Computed values

Formula & Symmetry & Case & Functional & Remark & Mean bond-length relaxation (d$_{relaxed}$ − d$_{ideal}$)/d$_{ideal}$ from the ideal cut [%] & Largest center-to-center distance between atoms across the nanowire [Å] \\
\hline
orthorhombic titanium monosilicide (TiSi) & Pnma, #62 & unsupported nanowire of diameter 1.06 nm with its axis along [001], made, 30 atoms per repeat, as Ti15Si15 & r2SCAN & magnetic here, unlike the bulk, perhaps spuriously & 0.1 & 10.3 \\
Al3Ir & P63/mmc & free-standing 0.92 nm diameter [10-10] nanowire, 32 atoms per repeat, as Al24Ir8 & r2SCAN & partly reconstructed from the ideal cut & 0.7 & 8.5 \\
trigonal Pd$_2$Al$_3$ & P$\bar{3}$m1, #164 & unsupported nanowire of diameter 0.82 nm with its axis along [0001], made, 17 atoms per repeat, as Al10Pd7 & r2SCAN & - & -1.7 & 7.1 \\
Mo3Al & Pm-3n & free-standing 0.74 nm diameter [111] nanowire, 24 atoms per repeat, as Al6Mo18 & r2SCAN & magnetic here, unlike the bulk, perhaps spuriously & -2.6 & 6.2 \\